Simulation summary

According to r²SCAN+rVV10, a P4mm PbZr$_{0.5}$Ti$_{0.5}$O$_{3}$(001) ferroelectric capacitor with LaO-terminated LaNiO$_{3}$(001) top and bottom electrodes in short circuit (17 cation planes thick, ending in (Zr,Ti)O2, ordered alloy, cubic perovskite LaNiO3 strained to fit the film, abrupt single-domain model, at the interface that the polarization points away from) (remark: not checked against measurements; the electrode is strained by up to 5.1%) has an areal density of contacts between titanium in the film and lanthanum in the electrode of 12.6 per nm², a minimum Ti(film)–La(electrode) interatomic distance d$_{min}$ of 3.49 Å and an average Ti–La contact length (Ti in the film, La in the electrode) of 3.49 Å.
At the r²SCAN+rVV10 level, the reaction SiH2* → SiH* + H* (decomposition of an adsorbed fragment; the group's H moves to a surface Si atom that is two bonds from its site) bridging the two atoms of one dimer (Si and Si) on otherwise clean pseudomorphic Si$_{0.5}$Ge$_{0.5}$(001)-2×1 on Si (−2.0% in-plane strain) (2.36 nm² surface cell) (remark: one random arrangement of the alloy) shows a TS bond length of the Si–H bond that is cleaved of 2.05 Å and a lower bound on the size of the imaginary frequency along the reaction coordinate at the TS of 801 cm⁻¹.
At the r²SCAN+rVV10 level, the band of the rock of CH3 bonded to C (mixed with the rock of CH2 bonded to C and O; the highest in wavenumber of 3 such; 3 modes per cell) at the reacting site after the step O-H* + Hf(OEt)4 → O-Hf(OEt)3* + EtOH on α-cristobalite SiO$_{2}$(101) with a single-silanol density of 4.9 nm⁻² (cell area 1.6 nm²) (remark: such values missed their lab check in r2SCAN+rVV10; the product may have lower forms) shows a harmonic vibrational frequency of the band's lowest mode of 1167 cm⁻¹ and a ν̃_harm of the band's highest-wavenumber component of 1180 cm⁻¹.
At the RPBE at r²SCAN's lattice level, the Mg$_\text{Ga}$-F$_\text{i}$ complex in wurtzite gallium mononitride (charge 0, Cs symmetry, local vibrational mode: the 3rd highest of 6, mostly of atoms other than the defect's F and Mg) (remark: may lie within the host's longitudinal optical band) shows a harmonic vibrational wavenumber of 739 cm⁻¹.